First-principles data

At the the filling of voids (a learned potential's choice of filling) level, calcite-type BFeO3 (element: Li) shows an incorporated Li content x (atoms/f.u.) of 1.